formula; symmetry; case; method; remark; result
pyrophanite (manganese metatitanate); -; -; r²SCAN; "not the ground state; doubtful"; orientationally averaged effective hole mass (harmonic average) 2.330 mₑ
AgCu5I6; Pm; +1.5% uniaxial strain along [010]; GFN1-xTB (tight binding); -; "orientationally averaged effective hole mass (harmonic average) 0.843 mₑ; total energy per atom referenced to zero strain 0.955 meV/atom; longitudinal stress in uniaxial tension (+) or compression (−) 0.671 GPa"
KYTi2O6; P4/mmm; -; PBE; doubtful; orientationally averaged effective hole mass (harmonic average) 1.162 mₑ
Ge3Si3N8; P-6; -0.8% biaxial strain in the (0001) plane; PBEsol; doubtful; orientationally averaged effective hole mass (harmonic average) 9.033 mₑ
Ge3SiO8; Cmmm; +1.5% biaxial strain in the (001) plane; TASK; -; orientationally averaged effective hole mass (harmonic average) 1.340 mₑ
lanthanum yttriate (LaYO3); P3m1; +1% uniaxial strain along [0001]; PBEsol; doubtful; orientationally averaged effective hole mass (harmonic average) 1.681 mₑ
Cd3SeTe2; Imm2; +0.75% biaxial strain in the (010) plane; WC; -; "orientationally averaged effective hole mass (harmonic average) 0.144 mₑ; total energy per atom referenced to zero strain 0.778 meV/atom; half-trace of the in-plane stress tensor (compression negative) 0.507 GPa"
ScBiO2Te; I4mm; -; PBEsol; -; orientationally averaged effective hole mass (harmonic average) 0.303 mₑ
InGaAlAs3; Pmm2; +1.5% uniaxial strain along [001]; PBEsol; -; orientationally averaged effective hole mass (harmonic average) 0.083 mₑ
CdZn4S5; R3m; +3% shear strain between [0001] and [1-100]; PBEsol; -; "orientationally averaged effective hole mass (harmonic average) 0.511 mₑ; total energy per atom referenced to zero strain 1.379 meV/atom; shear stress 0.727 GPa"
Al4N3P; P-6m2; -; PBEsol; doubtful: the gap is so narrow that the bands may be inverted; orientationally averaged effective hole mass (harmonic average) 0.086 mₑ
CsLuC2O6; C2/c; -1% uniaxial strain along [100]; PBEsol; doubtful; orientationally averaged effective hole mass (harmonic average) 2.582 mₑ
K2Zn6O7; P42/mnm; +1.5% biaxial strain in the (100) plane, other dimensions held; r²SCAN; doubtful; orientationally averaged effective hole mass (harmonic average) 1.445 mₑ
sodium bromide (NaBr); Fm-3m; on the lattice of AgBr; r²SCAN; -; orientationally averaged effective hole mass (harmonic average) 0.957 mₑ
Pb4SSe3; I4/mmm; -; PW91; doubtful: the gap is so narrow that the bands may be inverted; orientationally averaged effective hole mass (harmonic average) 0.096 mₑ
SnHgZnTe3; Cm; -; PBEsol; -; orientationally averaged effective hole mass (harmonic average) 0.467 mₑ